Calculated properties

Li₄ZrCO₆ (space group C2, monoclinic) / DFT (PBEsol) / mean electron mass 1.49 m_e
GaB₂N₃ (space group R32, rhombohedral) / rVV10 / mean electron mass 0.56 m_e